1. B₄Gd₄Ni₁₃ [Cmmm, #65]: PBE+U energy of formation -0.3 eV per atom
2. infinite-layer SrFeO2 [P4/mmm]: DFT-PBE energy of formation -1.9 eV per atom
3. C₃Nb₂Ta₃Ti [Cm, #8]: DFT-r2SCAN energy of formation -0.7 eV per atom
4. ZrSe2 [Pca21]: r2SCAN+D3(BJ) energy of formation -1.5 eV per atom
5. Fe₄GeSi₃ [R3, #146]: PET-OMat-S (machine-learned potential) energy of formation -0.4 eV per atom
6. CTa [P6₃/mmc, #194], started as NiAs type: SevenNet-0 (machine-learned potential) energy of formation -0.3 eV per atom [experiment: CTa (phase not stated): formation enthalpy = -144.1 kJ/mol (single crystal, 298.15 K, extrapolated to x = 1 from CTa_x data, oxygen bomb calorimetry)]
7. Cd3Mn3B4O12 [R3]: PBE+U energy of formation -2.2 eV per atom
8. In₃Lu [Pm-3m, #221]: DFT-r2SCAN (remark: doubtful: it includes the strain energy of another functional's geometry) energy of formation -0.4 eV per atom
9. GaBPSb [R3m]: DFT-PBE energy of formation 0.0 eV per atom
10. HfNiSi [Pnma, #62]: DFT-PBE energy of formation -0.9 eV per atom
11. MoS₂Se₂W [P-6m2, #187]: PBE+D3(BJ) energy of formation -0.8 eV per atom
12. Ir₂NbO₈Ru [Cmmm, #65]: DFT-PBEsol energy of formation -1.4 eV per atom